* Li2TlCeBr6 in R3, no. 146: r²SCAN+U shifted to the HSE06 gap refractive index at 589 nm (across c) 1.83, refractive index at 589 nm (along c) 1.81